Within HSE06, TeSe5 (C2) is found to have a calculated smallest valence-to-conduction band separation at the same k-point of 1.50 eV, a calculated band-gap energy (incl. SOC) of 1.32 eV and a calculated minimum vertical band gap in the presence of SOC of 1.36 eV.
Within HSE06, ordered LiBr$_{0.75}$Cl$_{0.25}$ (Pmn2$_1$) is found to have a calculated smallest valence-to-conduction band separation at the same k-point of 6.35 eV, a calculated band-gap energy (incl. SOC) of 6.20 eV and a calculated minimum vertical band gap in the presence of SOC of 6.20 eV.